Calculated properties

GaN, F–In defect pair (F_N–In_Ga), charge state 0 | r²SCAN (remark: such values missed their lab check, which had only other elements) | initial-state Ga 2p core-level binding energy shift relative to the pristine crystal for an atom 2.1 Å from the defect center 0.25 eV | initial-state Ga 2p core-level binding energy shift relative to the pristine crystal for an atom 2.2 Å from the defect center 0.67 eV | initial-state Ga 2p core-level binding energy shift relative to the pristine crystal for an atom 2.3 Å from the defect center 0.57 eV | initial-state Ga 2p core-level binding energy shift relative to the pristine crystal for an atom 3.3 Å from the defect center -0.05 eV | initial-state chemical shift of the Ga 2p binding energy with respect to the defect-free host, averaged over 3 atoms located 3.9 Å from the center of the defect 0.06 eV